Computed values

With r²SCAN, we obtain for TiNb2Rh9 (P4/mmm) an absorptive part ε_2 of the interband dielectric function averaged from 800 to 2500 nm of 37.
With r²SCAN, we obtain for Sc2Ru5GeSi2 (P4/mbm) an absorptive part ε_2 of the interband dielectric function averaged from 800 to 2500 nm of 13.
Calculations on La2CuZn4Al3 (P-4m2) with r²SCAN yield an absorptive part ε_2 of the interband dielectric function averaged from 800 to 2500 nm of 31.
Calculations on Ti2AuAl3 (P63/mmc) with r²SCAN yield an absorptive part ε_2 of the interband dielectric function averaged from 800 to 2500 nm of 36.